Task: estimate the WC result for Na3AgCl3Br (space group Pm-3m) (remark: doubtful: it includes the strain energy of another functional's geometry).
Answer: mixing enthalpy with respect to Pm-3m Na4Cl3Br and Pm-3m Ag4Cl3Br 13.77 meV per atom